Calculated properties

Formula, Space group, System, Functional, Remark, Result
Ca2ScHfBi4, "P2/m, No. 10", "(10-1) facet, Bi termination above CaSc", r²SCAN+rVV10, -, work function φ 4.48 eV
Sr2Ca2SbAsO, I4mm, "(110) surface, ending in half a plane of Ca over Sr2SbAsO, from the bulk band edges", HSE06, -, electron affinity 1.22 eV
cubic perovskite YRh3B, -, "(100) facet, YRh termination above Rh2B", r2SCAN, -, work function φ 3.84 eV
LiSi2N3, "Cmc2_1, No. 36", "vacant N site, Wyckoff position 4a (0, 0.23, 0.57)", r²SCAN with HSE06 band edges, further charges may be stable, trap level E_t − E_v (2-/-) 5.53 eV; trap depth E_c − E_t (2-/-) 0.98 eV; trap level E_t − E_v (3-/2-) 5.70 eV; trap depth E_c − E_t (3-/2-) 0.81 eV
C40 TaSi2, P6222, dilute Pt solute, r2SCAN, it replaces Si; with a chemical potential of -0.22 eV for the replaced atom, enthalpy of dissolution of the solute from its elemental form 0.30 eV
CaBi2RhO6, P21/c, "(10-1) surface, ending in 2 O over O", r2SCAN, -, work function φ 4.80 eV
alpha-pentalithium aluminate, -, "Si atom occupying an Al lattice site, in the growth limit that most favours this defect", r²SCAN with HSE06 band edges, -, formation energy in the +1 charge state with the Fermi level at the valence band maximum -4.00 eV
CaFe2O4-type strontium scandate, -, -, r2SCAN, -, atomic volume 12.5 Å^3/atom
BaZn2(AsO4)2, "P2_1/c, No. 14", "Li atom occupying a Zn lattice site, crystallographic site 4e at (0.43, 0.08, 0.72), synthesis conditions most favoring the defect", r²SCAN with HSE06 band edges, further charges may be stable, formation energy for E_F in the middle of the band gap 0.80 eV
ilmenite-type magnesium metagermanate, "R-3, No. 148", "Sb atom occupying a Ge lattice site, in the growth limit that most favours this defect", r²SCAN with HSE06 band edges, -, formation energy in the +1 charge state with the Fermi level at the valence band maximum -2.79 eV; formation energy in the -1 charge state with the Fermi level at the valence band maximum 7.44 eV
zirconium molybdate (ZrMo2O8), "C2/m, No. 12", "vacant O site, Wyck. 4i, x/a = 0.16, y/b = 0, z/c = 0.28", r²SCAN+rVV10 with HSE06 band edges, further charges may be stable, luminescence band width at room temperature for capture of a hole by the defect with charge +1 0.77 eV
hexagonal lanthanum oxide, -, Au in an interstitial position, HSE06, further charges may be stable, trap level E_t − E_v (+/3+) 1.52 eV; trap depth E_c − E_t (+/3+) 3.76 eV; trap level E_t − E_v (-/+) 3.28 eV; trap depth E_c − E_t (-/+) 2.00 eV
magnesium manganite (MgMn2O4), "I4_1/amd, No. 141", "(001) facet, half a layer of Mg termination above Mn2O4, from the bulk band edges", HSE06, -, valence band maximum below the vacuum level 6.33 eV
RhAu2Zn3, P4/mmm, "(100) surface, ending in RhAu2 over 3 Zn", r2SCAN, -, work function φ 4.68 eV
lanthanum disilicate (La2Si2O7), "P1, No. 1", "Mg atom occupying a La lattice site, Wyckoff position 1a (0.06, 0.53, 0.48)", r²SCAN with HSE06 band edges, further charges may be stable, zero-phonon line (ZPL) for electron capture at q = 0 4.99 eV; Franck-Condon shift d_FC for capture of an electron by a center of charge 0 1.42 eV; average phonon energy for electron capture in charge state 0 73 meV; lower bound on the HR factor for electron capture at charge 0 19.5; classical barrier for nonradiative electron capture in the 0 charge state 2.25 eV; PL peak position for radiative electron capture by the 0 charge state 3.57 eV
Cr0.062Cd0.938Se, "P6_3mc, No. 186", random mixed crystal, r²SCAN+rVV10, -, atomic volume 28.1 Å^3/atom